Simulation summary

rhombohedral BiO6Pb2Sc (R-3), uniaxial strain ε = +0.75% along [0001] | DFT (PBEsol) (remark: doubtful) | mh* (harmonic average over directions): 1.634 m_e
orthorhombic Co3MnSe2Te2 (Cmm2) | DFT (PBEsol) | bulk modulus B0: 61 GPa